Relaxed structures from a DFT study of interstitial O near the interface of monoclinic HfO2(001) on amorphous SiO2

They can include metastable forms and reference structures, such as a clean host or a free molecule. Learned potentials proposed many of the starting structures, and made any amorphous part.

A periodic cell (Hf100O357Si78, charge +1, net moment 1 μB), relaxed in HSE06:
535
Lattice="11.5873 11.5557 0 -11.3424 11.5557 0 0 0 26.6217" pbc="T T T"
O 6.077 6.877 0.009
O -0.947 1.854 0.113
O 0.53 4.111 0.078
O 2.808 8.637 0.103
O -3.528 8.825 0.099
O 8.013 8.909 0.11
O -7.989 11.348 0.109
O 3.451 11.321 0.082
O -0.837 13.389 0.118
O 0.67 15.641 0.06
O 3.033 20.206 0.089
O 1.128 6.77 0.227
O 1.325 18.312 0.226
O 6.272 15.695 0.314
O -5.145 15.766 0.344
O -1.855 5.303 0.504
O 0.543 9.345 0.516
O 2.913 13.85 0.512
O -8.538 13.878 0.537
O -1.685 16.871 0.494
O 0.749 20.883 0.495
O -3.884 11.812 0.637
O 7.589 11.819 0.624
Hf -5.771 11.406 0.692
Hf 5.702 11.408 0.676
O -6.008 7 0.76
O 5.193 7.174 0.915
Hf -1.502 9.027 0.983
Hf 3.667 18.33 0.951
Hf -1.281 20.598 0.958
Hf 3.082 6.726 1.095
Hf 0.8 2.227 1.238
Hf 0.914 13.795 1.225
Hf -3.728 4.483 1.26
Hf -3.519 16.035 1.264
Hf -2.21 12.34 1.412
Hf 9.259 12.351 1.408
Hf 4.837 14.737 1.389
Hf -6.58 14.762 1.413
Hf 0.002 5.543 1.609
Hf -9.035 10.1 1.557
Hf 2.4 10.12 1.55
Hf 0.264 17.151 1.583
Hf -4.655 7.987 1.678
Hf 6.951 8.032 1.691
O 3.645 4.91 1.806
O -10.13 11.874 1.789
O 1.323 11.874 1.781
O -3.014 14.229 1.827
O 8.443 14.245 1.819
O 3.737 16.451 1.763
O -5.613 9.729 1.892
O 5.889 9.708 1.874
O -0.869 7.347 2.011
O -0.711 18.921 2.009
O -1.336 10.685 2.403
O 10.135 10.688 2.402
O -5.865 13.015 2.379
O 5.591 12.994 2.36
O -3.598 17.73 2.438
O -3.723 6.168 2.469
O 1.028 15.337 2.546
O 0.885 3.783 2.563
O 3.261 8.327 2.568
O -8.174 8.355 2.571
O -0.635 1.735 2.745
O 1.677 6.267 2.747
O -2.865 8.675 2.726
O 8.613 8.672 2.726
O -0.511 13.298 2.742
O 3.876 10.935 2.768
O -7.598 10.963 2.795
O -5.017 15.571 2.841
O 6.425 15.569 2.832
O 1.802 17.823 2.827
O -1.179 5.102 3.237
O -7.799 14.407 3.24
O 3.664 14.398 3.225
O -1.031 16.666 3.207
O 1.252 9.74 3.27
O -3.19 12.113 3.293
O 8.272 12.113 3.281
O 1.375 21.288 3.263
O -5.576 7.579 3.495
O 5.905 7.567 3.454
Hf 2.62 4.593 3.718
Hf -2 6.983 3.729
Hf 4.855 9.329 3.738
Hf -11.114 11.549 3.662
Hf 0.336 11.56 3.663
Hf -4.189 13.841 3.708
Hf 7.269 13.844 3.694
Hf 2.746 16.168 3.7
Hf -1.825 18.517 3.725
Hf -6.623 9.347 3.758
Hf -7.365 12.604 4.048
Hf 4.096 12.597 4.03
Hf -2.803 10.306 4.111
Hf 8.674 10.315 4.115
Hf 1.903 19.485 4.136
Hf -0.61 3.328 4.183
Hf -5.154 5.685 4.185
Hf 1.754 7.944 4.156
Hf -0.479 14.907 4.161
Hf -5.027 17.241 4.184
O -9.4 12.341 4.421
O 2.065 12.332 4.409
O -2.61 3.023 4.52
O 4.32 5.379 4.487
O -4.81 10.032 4.467
O 6.661 10.017 4.455
O -2.479 14.593 4.515
O 4.444 16.94 4.484
O -0.243 7.548 4.564
O -0.106 19.102 4.572
O -0.918 10.554 5.049
O -5.475 12.873 5.047
O 5.987 12.866 5.03
O 1.309 3.63 5.112
O -3.252 5.931 5.125
O 3.644 8.249 5.149
O 10.552 10.559 5.051
O 1.433 15.189 5.101
O -3.125 17.49 5.107
O -7.817 8.25 5.164
O -0.306 1.47 5.344
O 4.388 10.711 5.336
O -0.182 13.023 5.336
O 2.059 6.074 5.385
O -2.512 8.384 5.374
O -7.083 10.723 5.357
O -4.73 15.335 5.396
O 6.73 15.331 5.388
O 2.194 17.631 5.416
O -2.376 19.94 5.37
O 1.362 8.969 5.916
O -3.182 11.298 5.932
O 8.282 11.303 5.922
O -7.742 13.602 5.91
O 3.723 13.593 5.895
O -0.84 15.951 5.947
O 1.489 20.531 5.914
O -0.968 4.381 5.959
O 5.954 6.601 6.041
O -5.51 6.588 6.054
Hf 1.602 1.733 6.301
Hf -5.181 10.959 6.31
Hf 6.281 10.96 6.297
Hf 1.723 13.291 6.287
Hf -2.987 4.052 6.358
Hf 3.928 6.355 6.376
Hf -0.619 8.619 6.352
Hf -2.854 15.61 6.355
Hf 4.051 17.909 6.385
Hf -0.482 20.175 6.352
Hf 3.115 9.656 6.748
Hf -1.435 11.975 6.721
Hf 10.03 11.975 6.726
Hf -6.018 14.309 6.731
Hf 5.44 14.304 6.722
Hf 0.77 5.063 6.799
Hf -3.771 7.344 6.805
Hf -8.355 9.652 6.755
Hf 0.9 16.62 6.794
Hf -3.639 18.906 6.793
O -9.323 11.442 7.048
O 2.142 11.441 7.037
O 4.37 4.536 7.143
O -4.75 9.121 7.106
O 6.721 9.125 7.099
O -2.365 13.793 7.137
O 9.099 13.791 7.14
O 4.49 16.084 7.141
O -0.148 6.855 7.234
O -0.018 18.413 7.241
O -0.585 10.273 7.643
O -0.462 21.83 7.648
O 1.651 3.351 7.717
O -5.134 12.603 7.665
O 6.33 12.599 7.656
O 1.774 14.905 7.709
O -2.894 5.65 7.773
O -7.464 7.954 7.771
O 4.004 7.955 7.759
O -2.77 17.211 7.763
O -6.678 10.515 7.938
O 4.786 10.514 7.925
O 0.231 12.838 7.946
O 0.107 1.284 7.952
O 2.448 5.915 8.026
O -2.109 8.189 8.03
O -4.317 15.176 7.997
O 7.144 15.174 7.995
O 2.575 17.466 8.041
O -1.986 19.744 8.03
O 2.011 9.297 8.5
O -2.511 11.635 8.52
O 8.949 11.633 8.518
O -7.06 13.988 8.543
O 4.402 13.982 8.533
O 2.13 20.851 8.508
O -0.308 4.705 8.617
O -0.188 16.258 8.612
O -4.797 7.032 8.682
O 6.668 7.033 8.672
Hf 5.67 8.803 8.941
Hf -10.373 11.108 8.884
Hf 1.092 11.109 8.877
Hf -3.429 13.424 8.91
Hf 8.035 13.424 8.91
Hf 3.324 4.207 8.978
Hf -5.797 8.804 8.95
Hf 3.449 15.759 8.978
Hf -1.234 6.509 9.074
Hf -1.108 18.065 9.072
Hf 4.825 12.15 9.288
Hf -6.64 12.151 9.295
Hf 0.16 2.89 9.383
Hf -4.365 5.202 9.446
Hf -2.087 9.828 9.366
Hf 9.379 9.825 9.366
Hf 0.282 14.446 9.376
Hf -4.242 16.761 9.441
Hf 2.491 7.553 9.456
Hf 2.615 19.105 9.463
O -4.074 9.538 9.729
O 7.391 9.535 9.727
O -8.635 11.812 9.669
O 2.83 11.811 9.662
O -1.826 2.433 9.872
O 0.529 7.098 9.921
O -1.703 13.989 9.87
O -6.247 16.447 9.861
O 5.218 16.443 9.863
O 0.652 18.649 9.927
O -0.206 10.133 10.2
O -0.084 21.688 10.204
O 2.023 3.181 10.308
O -4.754 12.399 10.258
O 6.709 12.399 10.254
O 2.143 14.735 10.302
O -2.499 5.374 10.397
O -7.036 7.736 10.393
O 4.428 7.737 10.384
O -2.377 16.929 10.389
O -6.326 10.228 10.518
O 5.139 10.229 10.508
O 0.589 12.546 10.544
O -4.003 14.845 10.534
O 7.462 14.844 10.534
O 0.467 0.991 10.551
O 2.834 5.603 10.631
O 2.96 17.156 10.637
O -1.769 7.914 10.723
O -1.647 19.471 10.723
O 2.113 8.829 11.101
O -2.493 10.948 11.138
O 8.97 10.949 11.136
O -7.024 13.175 11.071
O 4.439 13.178 11.062
O 2.237 20.385 11.108
O -0.089 15.422 11.248
O -0.211 3.867 11.254
O -4.749 6.112 11.511
Hf -9.022 12.765 11.535
Hf 2.442 12.765 11.527
O -4.626 17.672 11.509
Hf -2.247 3.62 11.593
Hf 4.71 5.921 11.628
Hf -4.402 10.458 11.609
Hf 7.062 10.458 11.604
Hf -2.124 15.176 11.589
Hf 4.832 17.474 11.633
Hf 0.115 8.246 11.711
Hf 0.239 19.802 11.713
Hf -0.708 11.532 11.833
Hf 10.755 11.531 11.836
Hf -5.213 13.754 11.8
Hf 6.25 13.754 11.798
Hf -7.609 9.463 11.906
Hf 3.855 9.465 11.897
Hf 1.554 4.592 12.036
Hf 1.676 16.147 12.032
O -8.443 11.136 12.343
O 3.021 11.136 12.335
Hf -3.058 7.026 12.39
O -3.945 8.754 12.37
O 7.519 8.757 12.37
Hf -2.934 18.586 12.389
O -6.333 15.414 12.488
O 5.131 15.413 12.491
O 1.462 6.87 12.572
O 1.586 18.423 12.574
O -0.448 9.833 12.704
O -0.33 21.388 12.708
O 2.543 2.891 12.849
O -1.707 13.205 12.796
O 9.756 13.205 12.797
O 2.663 14.445 12.842
O -4.136 12.226 12.88
O 7.327 12.226 12.877
O -7.458 7.696 12.996
O 4.007 7.702 12.99
O -3.727 14.625 13.042
O 7.735 14.624 13.041
O -2.119 4.941 13.087
O -6.009 10.509 13.089
O 5.454 10.511 13.082
O 0.816 12.208 13.147
O -1.998 16.502 13.078
O -0.986 7.067 13.172
O -10.651 12.205 13.152
O -0.86 18.624 13.167
O 3.284 5.388 13.268
O 3.406 16.938 13.274
Si -7.344 14.665 13.545
Si 4.116 14.664 13.543
Si 2.716 6.881 13.588
O -6.562 13.158 13.601
O 4.901 13.157 13.591
Si -3.094 13.259 13.649
Si 8.369 13.258 13.648
O 0.588 16.328 13.645
Si 2.839 18.431 13.592
O 0.467 4.776 13.651
Si -0.882 5.58 13.937
Si -0.759 17.136 13.929
Si -6.31 11.61 14.24
Si 5.154 11.612 14.233
O 1.604 9.825 14.264
O 1.724 21.376 14.266
O -3.411 6.921 14.36
O -3.274 18.483 14.361
Si -10.642 11.278 14.468
Si 0.825 11.283 14.465
O -0.683 11.017 15.048
O 2.307 7.411 15.061
O 10.782 11.014 15.056
O -7.545 11.059 15.076
O 3.917 11.063 15.068
O -7.443 15.082 15.055
O 4.009 15.062 15.058
O 2.426 18.96 15.065
O -3.146 13.238 15.27
O 8.319 13.236 15.269
O -5.206 11.809 15.387
O 6.255 11.814 15.382
O -1.06 5.384 15.535
Si 1.618 8.804 15.534
O -2.492 9.089 15.54
O -0.935 16.938 15.525
Si 1.736 20.353 15.536
O 8.964 9.098 15.557
O -9.835 11.958 15.718
O 1.629 11.963 15.715
Si -3.252 7.658 15.767
Si -3.12 19.211 15.773
O 0.074 8.65 15.957
Si -1.114 9.767 15.999
O 0.191 20.198 15.953
Si -0.992 21.321 16.008
Si -4.453 12.946 16.236
Si 7.009 12.948 16.234
Si -8.57 11.125 16.305
Si 2.897 11.132 16.3
O -4.705 7.89 16.409
O 6.765 7.856 16.414
O -5.345 14.298 16.438
O 6.123 14.305 16.431
Si -6.737 15.142 16.493
Si 4.729 15.145 16.488
O -9.011 9.596 16.678
O 2.458 9.604 16.676
O 4.777 5.159 16.79
O 4.889 16.724 16.763
O -2.469 6.868 16.974
O -2.322 18.43 16.976
Si -1.232 5.84 17.073
Si -1.091 17.394 17.062
O -1.252 10.323 17.491
O 10.233 10.314 17.504
O -7.819 14.524 17.506
O 3.662 14.534 17.522
O 0.112 6.579 17.581
O 4.558 7.718 17.63
O -7.94 11.879 17.57
O 3.533 11.889 17.561
O 0.264 18.118 17.567
O -6.895 7.715 17.653
O -4.136 12.337 17.696
O 7.321 12.338 17.694
Si -5.389 8.326 17.787
Si 6.066 8.323 17.774
Si 4.173 6.164 17.914
O -5.161 9.911 17.9
O 6.311 9.907 17.86
Si 4.314 17.712 17.917
O 2.59 6.009 18.072
O 2.735 17.559 18.109
O -1.456 4.664 18.207
O -1.319 16.21 18.185
Si -8.276 13.252 18.369
Si 3.201 13.255 18.372
O 1.493 1.714 18.692
Si -4.433 11.096 18.724
Si 7.028 11.083 18.707
O 1.627 13.274 18.691
Si 1.185 6.368 18.759
Si 1.317 17.922 18.766
Si -1.404 10.588 19.059
Si 10.06 10.585 19.07
O -4.812 7.686 19.174
O 6.617 7.706 19.181
O 5.084 17.216 19.245
O 4.906 5.697 19.273
O -2.996 10.699 19.376
O 8.463 10.69 19.364
O -0.594 11.928 19.428
O 10.858 11.931 19.44
O 1.331 7.707 19.633
O 1.444 19.267 19.632
Si -0.757 4.373 19.673
O 0.654 5.17 19.703
O -7.377 13.297 19.69
O 4.096 13.284 19.697
Si -0.633 15.923 19.656
O 0.772 16.726 19.706
Si 0.379 1.467 19.844
Si 0.509 13.023 19.837
O -0.714 9.385 19.899
O -5.5 11.425 19.887
O 5.947 11.385 19.866
O -0.595 20.946 19.925
O -0.453 2.831 19.994
Si -5.331 6.425 20.038
O -0.327 14.383 19.986
Si 6.095 6.451 20.05
O -4.098 5.436 20.302
O -4.016 17.007 20.288
Si 0.725 8.916 20.482
O -9.641 10.121 20.453
O 1.822 10.118 20.45
Si 0.85 20.474 20.494
Si 4.943 12.339 20.683
Si -6.527 12.368 20.688
O -1.675 4.869 20.912
O -1.577 16.418 20.872
O -10.162 12.553 21.194
O 1.307 12.553 21.189
Si -3.143 5.014 21.531
O -6.005 6.817 21.47
O 5.443 6.851 21.489
O -5.538 13.319 21.524
O 5.961 13.266 21.512
Si -3.035 16.593 21.499
Si -9.264 11.24 21.576
Si 2.197 11.236 21.574
O 3.801 11.543 21.553
O -7.662 11.558 21.55
O 0.528 8.487 22.037
O 5.351 15.744 21.993
O -6.157 15.789 22.044
O -3.618 15.197 22.139
O 7.876 15.153 22.142
O 0.677 20.039 22.05
Si -5.111 14.597 22.384
Si 6.38 14.551 22.368
Si 5.042 5.75 22.603
Si 5.158 17.252 22.555
O -3.024 17.809 22.595
O -3.177 6.205 22.655
O -9.737 10.613 23.017
O 1.703 10.611 23.011
O 3.671 17.372 23.11
O 3.587 5.923 23.229
Si 0.723 9.347 23.385
Si 0.888 20.892 23.403
O -5.46 5.847 23.841
O -5.273 17.445 23.839
O -0.706 9.825 23.945
O 6.201 14.014 23.898
O -5.257 14.05 23.913
Si -3.875 18.21 23.922
Si -4.071 6.625 23.954
O -0.543 21.374 23.961
O -4.355 8.183 24.234
O 7.208 8.213 24.238
O -1.217 12.263 24.344
O 10.31 12.278 24.325
O -0.183 3.004 24.43
O 1.752 4.704 24.417
O -0.127 14.548 24.433
O 1.879 16.148 24.366
O -3.199 10.422 24.496
O 8.313 10.48 24.499
Si 3.259 5.202 24.648
O 1.301 8.417 24.581
O -7.78 13.015 24.615
O 3.662 12.992 24.586
Si 3.367 16.707 24.562
O 1.485 19.967 24.588
O -0.729 5.512 24.765
Si -1.673 10.774 24.801
Si 9.849 10.797 24.798
O -0.536 17.091 24.755
Si -6.499 14.008 24.92
Si 4.952 13.976 24.897
O 4.311 15.443 24.946
O -7.152 15.47 24.965
Si 0.361 4.377 25.082
Si 0.49 15.901 25.067
Si -0.336 1.633 25.219
Si -0.25 13.171 25.215
O -3.1 17.597 25.202
O -3.304 6.052 25.265
Si -4.198 9.415 25.288
Si 7.332 9.455 25.284
O -5.521 10.198 25.728
O 5.976 10.184 25.719
O 1.257 12.641 25.673
O -10.183 12.658 25.704
Si -1.598 17.787 25.743
O 3.561 17.758 25.714
Si -1.778 6.227 25.753
O 3.456 6.164 25.877
O -1.296 7.722 26.013
Si -8.547 12.678 26.002
Si 2.894 12.652 25.972
O -1.154 19.291 26.008
Si 1.303 8.268 26.174
Si 1.539 19.78 26.182
O -1.517 10.764 26.42
O 10.016 10.797 26.417
O -6.095 13.416 26.395
O 5.343 13.366 26.368
